{"compound": "Au4CaP2", "space_group": "R-3m", "method": "GGA-PBEsol", "electronic DOS in a window of about ±0.2 eV centered on the Fermi energy [states/eV per atom]": 0.197}
{"compound": "V2TaGe2", "space_group": "P4/mbm", "system": "uniaxial [100] strain of +2%", "method": "optPBE-vdW", "electronic DOS in a window of about ±0.2 eV centered on the Fermi energy [states/eV per atom]": 0.778, "E_strained − E_unstrained [meV atom⁻¹]": -2.458, "longitudinal stress in uniaxial tension (+) or compression (−) [GPa]": 0.475}
{"compound": "PdRhV6", "space_group": "Pm-3", "method": "MACE-MPA-0 (machine-learned potential)", "Hill shear modulus [GPa]": 71.84, "polycrystalline Young's modulus (Hill) [GPa]": 190.2, "single-crystal elastic constant C11 [GPa]": 288.4, "single-crystal elastic constant C12 [GPa]": 125.7, "single-crystal elastic constant C44 [GPa]": 66.11, "ν (Hill average)": 0.324}
{"compound": "Ga4In2Te3S3", "space_group": "Cm", "method": "N12", "electron effective mass m* [mₑ]": 0.24}